According to LAK on r2SCAN geometries, an O atom (bonded to 2 In and 2 Zn; 3.43 Å from the defect) at interstitial H (charge -1; as a hydroxyl; nearest metals Zn at 2.7 Å, In at 2.8 Å, Ga at 2.8 Å, In at 3.0 Å and Zn at 3.1 Å) in amorphous InGaZnO4 with a low mass density of 5.24 g cm⁻³ (remark: such values missed their lab check; a learned potential made the glass; metals trap two of the electrons, and in HSE06 such forms are almost never as stable as charge +1; includes a lasting rearrangement of the glass) has a C_Q(¹⁷O) of 1.61 MHz.